First-principles data

Formula & System & Theory & Remark & Result \\
\hline
low-density amorphous InGaZnO4 (4.75 g/cm³) & O atom (neighbours Ga at 1.80 Å (which has 4 O), Zn at 1.90 Å (4 O), Zn at 2.01 Å (4 O); 1.72 Å from the defect) at an O vacancy (charge +2; the missing O was bonded to 1 In, 1 Ga and 1 Zn; nearest metals Zn at 1.7 Å, In at 2.3 Å, Ga at 2.3 Å, Ga at 3.3 Å and Zn at 3.5 Å) & r2SCAN & such values missed their lab check; a learned potential made the glass & ¹⁷O quadrupole coupling constant (C_Q) 5.48 MHz; electric field gradient asymmetry parameter 0.69 \\
amorphous indium zinc oxide with an atomic In:Zn ratio of 1:3 & O atom (bonded to 2 In and 2 Zn at 1.95 to 2.25 Å), defect-free, quenched sample 1 & r2SCAN & such values missed their lab check; a learned potential made the glass & ¹⁷O quadrupole coupling constant (C_Q) 3.75 MHz; electric field gradient asymmetry parameter 0.23 \\
In-Ga-Zn oxide (amorphous, 2:1:1 metal atomic ratio) & O atom (bonded to 2 Ga and 1 Zn; 3.11 Å from the defect) at an O vacancy (charge +2; the missing O was bonded to 2 In and 1 Ga; nearest metals In at 2.2 Å, Ga at 2.9 Å, Zn at 3.2 Å, In at 3.4 Å and Ga at 3.8 Å) & r2SCAN & such values missed their lab check; a learned potential made the glass & ¹⁷O quadrupole coupling constant (C_Q) 4.21 MHz; electric field gradient asymmetry parameter 0.36 \\
In-Ga-Zn oxide (amorphous, 4:1:1 metal atomic ratio) & O atom (bonded to 2 In and 1 Ga; 3.56 Å from the defect) at an O vacancy holding one H (charge +1; as H on metal; the missing O was bonded to 2 In and 1 Ga; nearest metals In at 2.0 Å, In at 2.2 Å, Ga at 2.9 Å, In at 3.3 Å and In at 3.9 Å) & HSE06 on r2SCAN geometries & such values missed their lab check; a learned potential made the glass; includes a lasting rearrangement of the glass & ¹⁷O quadrupole coupling constant (C_Q) 4.95 MHz \\
amorphous In-Ga oxide (In:Ga = 1:5) & O atom (bonded to 3 Ga at 1.86 to 2.10 Å), defect-free, quenched sample 2 & HSE06 on r2SCAN geometries & such values missed their lab check; a learned potential made the glass & ¹⁷O quadrupole coupling constant (C_Q) 5.42 MHz \\
In-Ga-Zn oxide (amorphous, 1:3:2 metal atomic ratio) & O atom (bonded to 2 Ga and 1 Zn at 1.86 to 1.98 Å) (the lower in coupling of 2 such), defect-free, quenched sample 4 & LAK on r2SCAN geometries & such values missed their lab check; a learned potential made the glass & ¹⁷O quadrupole coupling constant (C_Q) 3.51 MHz \\
a-In2O3 & O atom (bonded to 4 In; 2.87 Å from the defect) at interstitial H (charge -1; as H on metal; nearest metals In at 1.8 Å, In at 2.0 Å, In at 3.1 Å, In at 3.4 Å and In at 3.4 Å) & r2SCAN & such values missed their lab check; a learned potential made the glass; usually not the lowest form at this charge; includes a lasting rearrangement of the glass & ¹⁷O quadrupole coupling constant (C_Q) 2.90 MHz; electric field gradient asymmetry parameter 0.41 \\
a-Ga2O3 & O atom (bonded to 3 Ga; 2.65 Å from the defect) at an O vacancy holding one H (charge +1; as H on metal; the missing O was bonded to 4 Ga; nearest metals Ga at 1.8 Å, Ga at 2.1 Å, Ga at 2.2 Å, Ga at 2.3 Å and Ga at 3.4 Å) & LAK on r2SCAN geometries & such values missed their lab check; a learned potential made the glass & ¹⁷O quadrupole coupling constant (C_Q) 4.45 MHz \\
amorphous In-Zn oxide (In:Zn = 2:1) & O atom (bonded to 3 In and 1 Zn; 3.71 Å from the defect) at interstitial H (charge +1; as a hydroxyl; nearest metals In at 2.6 Å, Zn at 2.6 Å, In at 2.7 Å, In at 3.1 Å and In at 3.2 Å) & r2SCAN & such values missed their lab check; a learned potential made the glass; includes a lasting rearrangement of the glass & ¹⁷O quadrupole coupling constant (C_Q) -3.31 MHz; electric field gradient asymmetry parameter 0.42 \\
In-Ga-Zn oxide (amorphous, 10:1:1 metal atomic ratio) & O atom (bonded to 4 In; 3.61 Å from the defect) at an O vacancy holding one H (charge -1; as H on metal; the missing O was bonded to 4 In; nearest metals In at 1.7 Å, In at 1.9 Å, In at 2.2 Å, In at 3.1 Å and In at 3.7 Å) & LAK on r2SCAN geometries & such values missed their lab check; a learned potential made the glass; it may ionize in a larger cell; metals trap two of the electrons, and in HSE06 such forms are almost never as stable as charge +1 & ¹⁷O quadrupole coupling constant (C_Q) -0.79 MHz \\
In-Ga-Zn oxide (amorphous, 1:1:4 metal atomic ratio) & O atom (bonded to 1 In and 3 Zn; 2.84 Å from the defect) at an O vacancy holding one H (charge -1; as H on metal; the missing O was bonded to 1 In and 3 Zn; nearest metals Ga at 1.5 Å, In at 1.8 Å, Zn at 2.5 Å, Zn at 2.6 Å and Zn at 3.3 Å) & HSE06 on r2SCAN geometries & such values missed their lab check; a learned potential made the glass; metals trap two of the electrons, and in HSE06 such forms are almost never as stable as charge +1 & ¹⁷O quadrupole coupling constant (C_Q) -1.78 MHz \\
amorphous In-Ga-Zn oxide (In:Ga:Zn = 1:2:1) & O atom (bonded to 1 In and 2 Ga; 2.95 Å from the defect) at an O vacancy (charge 0; the missing O was bonded to 1 In, 1 Ga and 1 Zn; nearest metals Ga at 1.6 Å, Zn at 1.8 Å, In at 2.0 Å, Zn at 3.4 Å and Ga at 3.5 Å) & r2SCAN & such values missed their lab check; a learned potential made the glass & ¹⁷O quadrupole coupling constant (C_Q) 4.94 MHz; electric field gradient asymmetry parameter 0.54 \\